First-principles data

## Pa2ZnSi3 [P-6m2]
r2SCAN results
plasma energy: 2.74 eV
vF,rms: 2.38 ×10⁵ m/s
bulk resistivity × electron mean free path: 17.0 ×10⁻¹⁶ Ω m²
ωp,min: 2.20 eV
ωp,max: 2.97 eV
ρλ product along the best axis: 14.8 ×10⁻¹⁶ Ω m²

## Ba2Pd2Zn15 [R-3m]
r2SCAN results
density of states at the Fermi level: 0.29 per eV per atom

## In2MnTi6 [P-62m]
r2SCAN results
PDOS(EF) of titanium 3d orbitals per eV per atom of Ti: 0.42
PDOS(EF) of manganese 3d orbitals per eV per atom of Mn: 0.11
PDOS(EF) of indium 5s orbitals per eV per atom of In: 0.008
PDOS(EF) of indium 5p orbitals per eV per atom of In: 0.088

## Y6BiAs2P3 [C2/m]
r2SCAN results
mean imaginary part of the interband dielectric function from 800 to 2500 nm: 7.6

## RbSrVS4 [P21/m]
r²SCAN+rVV10 results
effective mass of electrons: 1.90 m₀

## Ga2AlCrSe6 [C2/c]
r2SCAN results
calculated lowest direct bandgap: 1.03 eV

## RbAuN12 [C2/c]
r2SCAN results
formation energy per atom: 0.49 eV per atom

## Ca3PuTe4 [P4/mmm]
r²SCAN+rVV10 results
magnitude of the Pu spin magnetic moment with spin-orbit coupling: 5.21 μB

## AcSbS [P4/nmm]
r²SCAN+rVV10 results
mean atomic volume: 28.4 A^3/atom

## Pd5Sb [Cmmm]
r2SCAN results
real part of the dielectric constant at a wavelength of 633 nm: -7.6
Im(ε) at 633 nm: 21

## NiBa2F6 [P-3m1]
r²SCAN+U results
effective mass of electrons: 29.00 m₀

## CaLa2Y3Te6 [C2/m]
r²SCAN+rVV10 results
principal component of the electric field gradient at the calcium site: -0.14 ×10²¹ V/m²
electric field gradient asymmetry η at the calcium nucleus: 0.00
Ca NQCC (absolute value): 0.135 MHz
position of the highest-frequency peak in the calcium NQR spectrum: 0.029 MHz
principal component of the electric field gradient at the lanthanum site: 0.58 ×10²¹ V/m²
electric field gradient asymmetry η at the lanthanum nucleus: 0.02

## Sn4Ir4La3 [I-43m]
r2SCAN results
density of states at the Fermi level: 0.16 per eV per atom

## ReTc2N [P-6m2]
r2SCAN results
mean atomic volume: 12.0 A^3/atom

## BiMg5Sb2 [Immm]
r²SCAN+rVV10 results
absorption cross section per particle volume (C_abs/V) for a small sphere immersed in water, 400 to 700 nm: 12 μm²/μm³
absorption cross section per particle volume (C_abs/V) for a small sphere immersed in water, 700 to 1350 nm: 5.1 μm²/μm³

## Zn6CuSr [P4/mmm]
r2SCAN results
Cu NQCC (absolute value): 7.95 MHz
position of the highest-frequency peak in the copper NQR spectrum: 3.98 MHz

## Ga3Ir4TiY2 [P-4m2]
r2SCAN results
mean imaginary part of the interband dielectric function from 800 to 2500 nm: 33

## ZrCu2Ba2Se5 [C2/m]
r²SCAN+rVV10 results
mean Bader basin volume V_Bader of Ba: 26.1 Å^3
mean Bader basin volume V_Bader of Cu: 13.9 Å^3
mean Bader basin volume V_Bader of Zr: 13.9 Å^3
mean Bader basin volume V_Bader of Se: 30.5 Å^3

## Ge2SbS3 [P21/m]
r²SCAN+rVV10 results
electron occupation of the 4s subshell per germanium atom: 1.6
DOS-weighted average of E − EF over occupied Ge 4s states: -7.92 eV
electron occupation of the 4p subshell per germanium atom: 2.2
electron occupation of the 5s subshell per antimony atom: 1.8
DOS-weighted average of E − EF over occupied Sb 5s states: -9.04 eV
electron occupation of the 5p subshell per antimony atom: 2.7

## Pt2Ca3P3 [Cmcm]
r2SCAN results
bulk resistivity times mean free path along the axis where the product is largest: 178 ×10⁻¹⁶ Ω m²

## VGaCsF6 [P312]
r²SCAN+U results
electron density-of-states effective mass: 0.59 m₀
conduction band effective density of states Nc at 300 K: 1.1e+19 cm^-3
spacing of the two lowest conduction bands in the spin channel of the CBM: 1.41 eV
hole density-of-states effective mass: 36 m₀
effective density of states in the valence band at 300 K: 5.5e+21 cm^-3
spacing between the uppermost valence band and the next one of like spin: 0.00 eV

## Mn2TaTi [P4/mmm]
r2SCAN results
incompressibility: 201 GPa

## Ir3Mg3Gd2La [Amm2]
r2SCAN results
bulk resistivity times mean free path along the axis where the product is largest: 43.0 ×10⁻¹⁶ Ω m²

## CmTlPo2 [R-3m]
r²SCAN+rVV10 results
distance to the convex hull: 0.0 meV atom⁻¹
E_coh: 3.75 eV per atom
ρ: 9.69 g/cm3
net magnetic moment: 0.00 μB per formula unit
formation enthalpy with spin-orbit coupling: -0.783 eV per atom